Simulation summary

With r2SCAN, we obtain for In substituting for Ge (3-fold site) in Hf2Ge3SiN8 (Cm) (1 in 6) an energy of substitution of 1.32 eV.
Calculations on a substitutional Zr impurity at the Y site (Zr<sub>Y</sub>) (site 1 of 3) in Y<sub>7</sub>Rh<sub>3</sub> (#186) (1 in 28) with HISS yield a DOS within ~0.4 eV of E<sub>F</sub> of 0.872 states/eV per atom.
With HSEsol, we obtain for a neutral S vacancy (V<sub>S</sub>) (site 4 of 4) in TaSn<sub>3</sub>S<sub>8</sub> (#10) (24-atom cell) a DOS within ~0.4 eV of E<sub>F</sub> of 0.199 states/eV per atom.
Calculations on Ca<sub>2</sub>CdAsSb (#36) with PET-OMAD-S (machine-learned potential) yield a Voigt–Reuss–Hill shear modulus of 24.03 GPa, a Hill-averaged Young's modulus of 60.40 GPa, an isotropic Poisson ratio (VRH) of 0.257, a polycrystalline P-wave velocity of 3.905 km s⁻¹, a transverse wave speed c<sub>T</sub> in a polycrystalline solid of 2.234 km s⁻¹ and a Θ<sub>D</sub> (elastic) of 246.8 K.
With optPBE-vdW, we obtain for HfCu8In3 (Cm) a DOS within ~0.4 eV of E<sub>F</sub> of 0.286 states/eV per atom.
With r2SCAN, we obtain for neutral Bi on the Te site (Bi<sub>Te</sub>) in La<sub>2</sub>BiTe (#141) (32-atom cell) an average outward movement of the atoms coordinating the defect site of -0.013 Å and a maximum host-atom displacement of 0.015 Å.
With EAM (force field), we obtain for Ta<sub>3</sub>WMo<sub>2</sub> (#65) a bulk modulus K of 233 GPa.
Calculations on the (1 0 0) W<sub>2</sub>Co<sub>3</sub>Pt<sub>4</sub> surface (#12) (12.1 Å film) with HSEsol yield a DOS within ~0.2 eV of E<sub>F</sub> of 0.276 states/eV per atom, a near-E<sub>F</sub> spin polarization of -36.03 % and a maximum atom-resolved spin moment of 2.409 μB.